Relaxed structures from a DFT study of Ni on In's site at the In core of the Lomer edge dislocation in InP (F-43m)

They can include metastable forms and reference structures, such as a clean host or a free molecule. Learned potentials proposed many of the starting structures, and made any amorphous part.

The defect in the dipole's cell (In279NiP280, net moment 1 μB), relaxed in r2SCAN:
560
Lattice="20.6708 -20.9767 -2.0937 20.6722 20.9767 2.0832 0 0 16.707" pbc="T T T"
In 20.739 -18.844 -0.065
P 18.764 -17.265 -0.028
P 22.864 -17.278 -0.012
In 21.263 -12.788 -0.007
In 25.397 -12.813 -0.009
In 17.215 -12.666 -0.005
In 13.133 -12.458 -0.004
P 23.346 -11.27 -0.007
P 27.552 -11.349 -0.007
P 19.283 -11.211 -0.005
P 11.023 -11.103 -0.003
P 15.238 -11.114 -0.004
In 8.942 -6.938 -0.003
In 13.099 -6.943 -0.003
In 17.189 -6.839 -0.004
In 21.199 -6.747 -0.005
In 25.355 -6.739 -0.007
In 29.584 -6.649 -0.007
In 33.811 -6.645 -0.008
P 11.022 -5.563 -0.003
P 6.938 -5.437 -0.002
P 15.103 -5.438 -0.004
P 19.12 -5.229 -0.005
P 23.232 -5.227 -0.006
P 27.412 -5.176 -0.007
P 35.974 -5.172 -0.009
P 31.694 -5.059 -0.008
In 9.518 -1.355 -0.002
In 12.478 -1.36 -0.003
Ni 1.598 -0.756 -0.002
In 5.643 -0.806 -0.002
In 16.305 -0.839 -0.004
In 20.465 -0.767 -0.005
In 24.68 -0.735 -0.006
In 38.792 -0.725 -0.01
In 28.968 -0.647 -0.007
In 34.446 -0.648 -0.009
In 4.204 2.141 2.025
P 20.224 -20.219 2.071
In 19.019 -15.788 2.062
In 23.126 -15.806 2.071
P 21.113 -14.267 2.078
P 25.28 -14.322 2.079
P 17.135 -14.112 2.076
In 19.296 -9.764 2.083
In 23.363 -9.768 2.081
In 27.548 -9.799 2.081
In 11.02 -9.703 2.086
In 15.224 -9.712 2.084
P 8.919 -8.335 2.088
P 13.126 -8.34 2.087
P 17.269 -8.259 2.084
P 25.448 -8.259 2.081
P 21.311 -8.225 2.083
P 29.619 -8.205 2.081
In 11.016 -4.198 2.107
In 7.031 -4.017 2.079
In 14.99 -4.022 2.082
In 18.892 -3.768 2.084
In 23.011 -3.741 2.082
In 27.261 -3.662 2.081
In 36.144 -3.655 2.077
In 31.702 -3.506 2.079
P 9.094 -2.613 2.135
P 12.937 -2.608 2.136
P 5.254 -2.268 2.082
P 16.778 -2.272 2.083
P 20.871 -2.22 2.083
P 25.04 -2.207 2.082
P 38.352 -2.209 2.066
P 29.362 -2.116 2.081
P 34.029 -2.116 2.077
In 8.51 2.015 2.092
In 13.513 2.019 2.096
In 17.823 2.188 2.088
In 22.008 2.215 2.083
In 37.294 2.235 2.071
In 26.102 2.252 2.082
In 29.92 2.758 2.078
In 33.474 2.754 2.08
P 11.021 3.222 2.089
P 6.461 3.599 2.077
P 15.57 3.607 2.081
P 19.849 3.719 2.083
P 23.983 3.767 2.082
P 27.811 4.07 2.08
P 35.586 4.059 2.078
P 31.698 4.47 2.08
In 8.945 8.014 2.087
In 13.101 8.02 2.086
In 17.318 8.179 2.084
In 21.451 8.208 2.083
In 25.503 8.33 2.081
In 29.58 8.527 2.08
P 11.022 9.612 2.086
P 15.162 9.636 2.085
P 19.367 9.718 2.083
P 23.432 9.779 2.082
P 27.48 9.878 2.081
In 25.514 14.152 2.082
In 17.371 14.255 2.084
In 21.506 14.252 2.083
P 19.478 15.768 2.083
P 23.588 15.754 2.082
P 21.821 18.892 3.934
In 1.546 -0.799 4.067
In 19.763 17.292 4.147
In 23.756 17.291 4.125
In 20.704 -18.789 4.16
P 22.853 -17.268 4.168
P 18.732 -17.227 4.167
In 21.262 -12.792 4.167
In 25.395 -12.814 4.167
In 17.218 -12.674 4.165
In 13.134 -12.458 4.173
P 27.55 -11.35 4.169
P 23.344 -11.273 4.169
P 19.283 -11.214 4.17
P 11.023 -11.104 4.175
P 15.242 -11.118 4.17
In 8.932 -6.935 4.18
In 13.102 -6.943 4.18
In 17.186 -6.838 4.171
In 21.199 -6.748 4.171
In 25.355 -6.739 4.17
In 29.583 -6.65 4.169
In 33.809 -6.646 4.167
P 11.021 -5.575 4.199
P 6.932 -5.429 4.172
P 15.103 -5.436 4.173
P 19.121 -5.231 4.172
P 23.232 -5.228 4.171
P 27.412 -5.176 4.169
P 35.973 -5.171 4.165
P 31.693 -5.059 4.167
In 9.643 -1.205 4.207
In 12.38 -1.202 4.209
In 5.696 -0.837 4.173
In 16.318 -0.842 4.179
In 20.473 -0.766 4.173
In 24.683 -0.735 4.171
In 38.703 -0.745 4.154
In 28.967 -0.647 4.169
In 34.424 -0.649 4.166
P 7.924 0.62 4.175
P 14.106 0.623 4.176
P 3.73 0.739 4.151
P 18.287 0.74 4.173
P 22.48 0.769 4.171
P 26.696 0.829 4.17
P 36.686 0.822 4.164
P 30.575 1.377 4.169
P 32.808 1.374 4.169
In 11.021 4.818 4.181
In 6.652 5.091 4.166
In 15.385 5.107 4.171
In 19.589 5.197 4.172
In 23.71 5.235 4.171
In 27.695 5.506 4.168
In 35.696 5.495 4.166
In 31.694 5.824 4.168
P 8.916 6.444 4.174
P 13.124 6.451 4.174
P 17.431 6.665 4.171
P 21.603 6.73 4.171
P 25.596 6.896 4.169
P 29.588 7.135 4.169
P 33.804 7.127 4.167
In 11.024 11.175 4.175
In 15.171 11.189 4.173
In 19.352 11.225 4.172
In 23.413 11.23 4.169
In 27.487 11.28 4.171
P 17.266 12.728 4.171
P 25.442 12.73 4.17
P 13.094 12.774 4.173
P 21.4 12.765 4.17
In 4.196 2.165 6.249
In 25.5 14.179 6.24
P 19.485 15.78 6.235
P 23.57 15.796 6.223
P 20.223 -20.217 6.26
In 19.005 -15.765 6.26
In 23.12 -15.8 6.259
P 21.108 -14.261 6.26
P 25.275 -14.319 6.258
P 17.122 -14.097 6.261
In 19.295 -9.768 6.259
In 23.362 -9.771 6.258
In 27.547 -9.8 6.258
In 11.019 -9.7 6.263
In 15.229 -9.72 6.263
P 8.915 -8.335 6.268
P 13.131 -8.346 6.267
P 17.27 -8.261 6.259
P 25.447 -8.26 6.258
P 21.311 -8.228 6.259
P 29.619 -8.206 6.257
In 11.02 -4.138 6.269
In 7.047 -4.012 6.263
In 14.983 -4.018 6.264
In 18.898 -3.768 6.261
In 23.015 -3.742 6.259
In 27.262 -3.663 6.258
In 36.129 -3.661 6.254
In 31.698 -3.509 6.256
P 9.071 -2.59 6.269
P 12.968 -2.586 6.268
P 5.246 -2.276 6.262
P 16.787 -2.28 6.262
P 20.878 -2.222 6.26
P 25.043 -2.208 6.259
P 38.338 -2.208 6.252
P 29.362 -2.116 6.257
P 34.022 -2.116 6.255
In 8.495 2.012 6.265
In 13.532 2.02 6.267
In 17.83 2.187 6.262
In 22.009 2.216 6.26
In 37.284 2.239 6.252
In 26.101 2.252 6.259
In 29.915 2.759 6.257
In 33.468 2.756 6.257
P 11.02 3.213 6.263
P 6.449 3.606 6.261
P 15.582 3.615 6.262
P 19.853 3.72 6.261
P 23.983 3.768 6.26
P 27.808 4.072 6.258
P 35.578 4.064 6.256
P 31.692 4.472 6.258
In 8.942 8.01 6.263
In 13.101 8.019 6.263
In 17.318 8.178 6.26
In 21.451 8.209 6.26
In 25.502 8.331 6.258
In 29.58 8.527 6.259
P 11.019 9.609 6.262
P 15.162 9.635 6.261
P 19.367 9.718 6.26
P 23.431 9.78 6.258
P 27.479 9.878 6.26
In 17.372 14.26 6.253
In 21.509 14.257 6.253
In 25.395 -12.814 8.349
P 27.55 -11.35 8.346
P 23.344 -11.272 8.349
In 13.097 -6.931 8.348
In 17.189 -6.84 8.348
In 21.201 -6.748 8.347
In 25.356 -6.74 8.346
In 29.583 -6.651 8.345
In 33.807 -6.648 8.344
P 11.023 -5.552 8.35
P 15.11 -5.44 8.349
P 19.124 -5.233 8.348
P 23.234 -5.229 8.347
P 27.412 -5.177 8.346
P 35.97 -5.173 8.344
P 31.692 -5.059 8.345
In 16.316 -0.843 8.349
In 20.474 -0.766 8.348
In 24.684 -0.735 8.347
In 38.697 -0.744 8.343
In 28.966 -0.648 8.346
In 34.42 -0.649 8.345
P 14.103 0.618 8.35
P 18.288 0.738 8.348
P 22.481 0.768 8.348
P 26.696 0.829 8.347
P 36.684 0.824 8.343
P 30.574 1.377 8.345
P 32.807 1.374 8.345
In 15.388 5.111 8.35
In 19.59 5.198 8.349
In 23.709 5.236 8.348
In 27.693 5.508 8.347
In 35.691 5.496 8.345
In 31.69 5.826 8.347
P 17.434 6.669 8.35
P 21.603 6.732 8.349
P 25.594 6.898 8.347
P 29.585 7.138 8.349
P 33.8 7.129 8.345
In 15.173 11.191 8.348
In 19.352 11.227 8.346
In 23.415 11.235 8.344
In 27.477 11.291 8.344
P 17.268 12.734 8.344
P 25.433 12.749 8.333
P 13.094 12.774 8.349
P 21.4 12.77 8.342
In 19.705 17.241 8.338
In 23.799 17.223 8.338
P 21.827 18.774 8.31
In 20.704 -18.789 8.359
P 22.853 -17.268 8.35
P 18.732 -17.227 8.352
In 21.261 -12.791 8.352
In 17.219 -12.675 8.357
In 13.132 -12.457 8.351
P 19.283 -11.212 8.351
P 11.021 -11.103 8.351
P 15.242 -11.121 8.352
In 8.941 -6.921 8.351
P 6.929 -5.433 8.351
In 9.646 -1.224 8.351
In 12.385 -1.221 8.351
In 1.557 -0.777 8.353
In 5.709 -0.845 8.352
P 7.93 0.615 8.351
P 3.742 0.736 8.353
In 11.02 4.812 8.351
In 6.647 5.096 8.352
P 8.915 6.442 8.351
P 13.123 6.45 8.351
In 11.023 11.173 8.35
P 20.224 -20.219 10.449
In 23.126 -15.805 10.447
P 21.112 -14.266 10.441
P 25.28 -14.322 10.438
P 17.136 -14.112 10.447
In 19.296 -9.764 10.438
In 23.363 -9.768 10.436
In 27.548 -9.799 10.435
In 11.018 -9.699 10.438
In 15.225 -9.712 10.436
P 8.914 -8.334 10.434
P 13.127 -8.341 10.433
P 17.27 -8.259 10.439
P 25.448 -8.259 10.435
P 21.312 -8.225 10.437
P 29.62 -8.205 10.434
In 11.02 -4.138 10.432
In 7.048 -4.012 10.439
In 14.983 -4.019 10.435
In 18.898 -3.768 10.435
In 23.015 -3.742 10.435
In 27.262 -3.663 10.434
In 36.129 -3.661 10.434
In 31.698 -3.509 10.434
P 9.071 -2.59 10.433
P 12.968 -2.586 10.433
P 5.246 -2.276 10.442
P 16.788 -2.28 10.436
P 20.878 -2.222 10.436
P 25.043 -2.208 10.435
P 38.339 -2.208 10.435
P 29.362 -2.116 10.434
P 34.022 -2.116 10.434
In 8.495 2.012 10.437
In 13.532 2.019 10.433
In 17.83 2.186 10.435
In 22.009 2.215 10.436
In 37.284 2.239 10.435
In 26.101 2.251 10.435
In 29.915 2.759 10.434
In 33.469 2.755 10.434
P 11.02 3.213 10.438
P 6.449 3.606 10.443
P 15.581 3.614 10.438
P 19.853 3.72 10.437
P 23.983 3.768 10.436
P 27.808 4.072 10.435
P 35.578 4.063 10.434
P 31.693 4.471 10.434
In 8.942 8.01 10.439
In 13.103 8.021 10.437
In 17.319 8.181 10.438
In 21.452 8.213 10.437
In 25.5 8.333 10.435
In 29.573 8.536 10.435
P 11.02 9.61 10.439
P 15.164 9.639 10.438
P 19.368 9.723 10.438
P 23.432 9.788 10.436
P 27.471 9.888 10.435
In 17.363 14.249 10.437
In 21.509 14.245 10.436
In 25.514 14.156 10.435
P 19.478 15.764 10.437
P 23.581 15.764 10.436
In 19.019 -15.788 10.458
In 4.196 2.165 10.457
P 18.764 -17.266 12.548
P 22.864 -17.278 12.53
In 21.263 -12.787 12.526
In 25.397 -12.813 12.526
In 17.215 -12.666 12.527
In 13.133 -12.457 12.526
P 23.346 -11.27 12.524
P 27.552 -11.349 12.523
P 19.283 -11.21 12.526
P 11.023 -11.103 12.526
P 15.238 -11.113 12.525
In 8.932 -6.935 12.522
In 13.101 -6.941 12.521
In 17.187 -6.837 12.527
In 21.199 -6.746 12.525
In 25.356 -6.739 12.524
In 29.584 -6.649 12.523
In 33.81 -6.646 12.523
P 11.02 -5.574 12.503
P 6.933 -5.429 12.53
P 15.104 -5.436 12.527
P 19.121 -5.23 12.525
P 23.233 -5.227 12.524
P 27.412 -5.176 12.523
P 35.973 -5.171 12.524
P 31.694 -5.058 12.523
In 9.643 -1.205 12.494
In 12.38 -1.203 12.492
In 5.696 -0.837 12.531
In 16.318 -0.842 12.519
In 20.474 -0.766 12.523
In 24.683 -0.735 12.524
In 38.703 -0.746 12.532
In 28.967 -0.648 12.523
In 34.424 -0.649 12.524
P 7.924 0.62 12.528
P 14.107 0.622 12.524
P 18.287 0.739 12.524
P 22.48 0.768 12.524
P 26.696 0.828 12.524
P 36.686 0.822 12.523
P 30.575 1.377 12.523
P 32.808 1.373 12.522
In 11.021 4.818 12.52
In 6.652 5.091 12.537
In 15.385 5.107 12.527
In 19.59 5.198 12.524
In 23.709 5.235 12.524
In 27.694 5.507 12.523
In 35.696 5.495 12.524
In 31.693 5.825 12.521
P 8.916 6.444 12.528
P 13.124 6.452 12.526
P 17.431 6.666 12.527
P 21.603 6.731 12.524
P 25.595 6.897 12.523
P 29.587 7.137 12.52
P 33.803 7.127 12.522
In 11.024 11.174 12.527
In 15.173 11.191 12.528
In 19.352 11.228 12.528
In 23.415 11.235 12.527
In 27.477 11.291 12.526
P 17.268 12.734 12.531
P 25.433 12.749 12.537
P 13.094 12.775 12.527
P 21.4 12.771 12.53
In 19.705 17.241 12.535
In 23.799 17.222 12.533
In 20.739 -18.844 12.584
In 1.546 -0.8 12.638
P 3.73 0.739 12.555
P 21.827 18.774 12.561
P 20.445 -20.414 14.614
In 19.01 -15.768 14.613
In 23.123 -15.803 14.613
P 21.112 -14.261 14.613
P 25.282 -14.321 14.612
P 17.126 -14.1 14.614
In 19.296 -9.764 14.614
In 23.363 -9.768 14.612
In 27.548 -9.799 14.612
In 11.021 -9.703 14.614
In 15.225 -9.712 14.615
P 8.919 -8.335 14.614
P 13.126 -8.34 14.613
P 17.27 -8.259 14.615
P 25.448 -8.259 14.612
P 21.312 -8.225 14.613
P 29.62 -8.204 14.611
In 11.016 -4.197 14.595
In 7.031 -4.017 14.623
In 14.99 -4.022 14.618
In 18.893 -3.767 14.613
In 23.011 -3.741 14.613
In 27.261 -3.662 14.612
In 36.144 -3.655 14.612
In 31.702 -3.506 14.612
P 9.094 -2.612 14.567
P 12.938 -2.608 14.566
P 5.254 -2.268 14.622
P 16.778 -2.272 14.615
P 20.872 -2.22 14.613
P 25.04 -2.207 14.612
P 38.352 -2.209 14.62
P 29.362 -2.116 14.611
P 34.029 -2.116 14.612
In 8.51 2.015 14.611
In 13.514 2.019 14.603
In 17.824 2.188 14.609
In 22.007 2.215 14.612
In 37.294 2.235 14.616
In 26.101 2.252 14.612
In 29.92 2.758 14.612
In 33.474 2.755 14.61
P 11.021 3.222 14.611
P 6.461 3.599 14.627
P 15.57 3.607 14.618
P 19.849 3.719 14.613
P 23.983 3.767 14.613
P 27.811 4.071 14.611
P 35.586 4.059 14.611
P 31.697 4.471 14.61
In 8.945 8.014 14.615
In 13.101 8.02 14.614
In 17.318 8.179 14.614
In 21.451 8.209 14.613
In 25.502 8.331 14.612
In 29.58 8.528 14.61
P 11.022 9.612 14.615
P 15.163 9.636 14.615
P 19.367 9.719 14.614
P 23.431 9.781 14.612
P 27.479 9.878 14.609
In 25.5 14.179 14.63
In 17.372 14.26 14.622
In 21.51 14.257 14.619
P 19.485 15.78 14.638
P 23.57 15.797 14.648
In 4.203 2.141 14.681
P 7.963 0.609 16.705
P 14.043 0.607 16.703
P 3.602 0.673 16.707
P 18.272 0.744 16.702
P 22.473 0.768 16.701
P 26.695 0.828 16.7
P 36.728 0.803 16.697
P 30.582 1.373 16.699
P 32.818 1.371 16.698
In 11.023 4.819 16.704
In 6.66 5.099 16.705
In 15.385 5.11 16.703
In 19.589 5.197 16.702
In 23.709 5.235 16.701
In 27.695 5.506 16.699
In 35.694 5.495 16.698
In 31.693 5.824 16.698
P 8.922 6.45 16.705
P 13.124 6.453 16.703
P 17.431 6.666 16.702
P 21.602 6.729 16.701
P 25.595 6.896 16.7
P 29.588 7.135 16.698
P 33.802 7.128 16.698
In 11.024 11.175 16.704
In 15.172 11.189 16.703
In 19.352 11.225 16.702
In 23.413 11.23 16.701
In 27.487 11.28 16.698
P 17.266 12.729 16.704
P 25.442 12.73 16.701
P 13.094 12.775 16.704
P 21.4 12.765 16.702
In 19.763 17.292 16.726
In 23.757 17.291 16.746
P 21.821 18.891 16.937
